Computed values

We ran LDA (VWN) on Ga2AlP3 (space group No. 156) and found that its calculated smallest direct gap is 1.766 eV. When MoTiGe2Si2 (space group F222) is calculated with PET-MAD-S 1.6 (machine-learned potential) (remark: without LO-TO splitting), the highest zone-center phonon frequency is 363 cm-1.